| Compound | Space group | System | Method | Remark | ⟨v<sub>F</sub>⟩ [×10⁵ m/s] |
|---|---|---|---|---|---|
| hexagonal hafnium rhenium silicide (HfReSi) | P-62m | crystal structure from r2SCAN | LAK | - | 4.23 |
| trigonal barium gallium hydride (BaGa<sub>2</sub>H<sub>2</sub>) | P-3m1 | crystal structure from r2SCAN | r2SCAN+SOC | its Fermi surface is small, so slight doping could change this greatly | 5.14 |
| CrB4 | Pnnm | r2SCAN structure, axes c < a < b | r2SCAN meta-GGA | - | 4.52 |
| hexagonal Ba<sub>5</sub>Al<sub>5</sub>Pb intermetallic | P-6m2 | crystal structure from r2SCAN | HSE06 hybrid DFT | - | 5.80 |
| AlB2-type HfB<sub>2</sub> | - | crystal structure from r2SCAN | r2SCAN+SOC | - | 9.94 |
| orthorhombic K<sub>6</sub>ZnBi<sub>5</sub> intermetallic | Pmmn | structure optimized with r2SCAN, axes chosen so that b > c > a | DFT (PBEsol) | without dispersion, so weakly bound layers or chains may lie too far apart; its Fermi surface is small, so slight doping could change this greatly | 3.45 |
| tetragonal Ir<sub>5</sub>Sn<sub>7</sub> intermetallic | I4mm | crystal structure from r2SCAN | DFT (PBEsol) | - | 3.58 |
| hexagonal BaAg<sub>5</sub> intermetallic | P6/mmm | crystal structure from r2SCAN | DFT (PBEsol) | - | 7.20 |
| cubic La<sub>4</sub>CoCd intermetallic | F-43m | crystal structure from r2SCAN | DFT (PBEsol) | - | 1.55 |
| NbRuB | Pmma | r2SCAN structure, axes b < c < a | LAK | - | 3.37 |
| orthorhombic yttrium vanadium boride (YVB<sub>4</sub>) | Pbam | relaxed using the r2SCAN functional, c the shortest axis and b the longest | DFT (PBEsol) | - | 2.82 |
| AgSbTe2 | R-3m | r2SCAN structure | LAK | without dispersion, so weakly bound layers or chains may lie too far apart; the lattice has imaginary phonons at 295 K in one or more functionals | 5.49 |